{"formula": "wurtzite Ge₀.₅Si₀.₅", "xc": "DFT (r2SCAN)", "E_f [eV per atom]": 0.03}
{"formula": "HfLi₂O₃", "sg": "#15", "xc": "DFT (r2SCAN)", "E_f [eV per atom]": -3.01, "measured": "formation enthalpy = -1774 kJ/mol, or -3.0644 eV/atom (monoclinic, 298 K)"}
{"formula": "Sn₂Al₂S₅", "sg": "#33", "xc": "DFT (r2SCAN)", "E_f [eV per atom]": -0.93}
{"formula": "CoLaSeO₆", "sg": "#149", "xc": "r2SCAN+U", "E_f [eV per atom]": -1.84}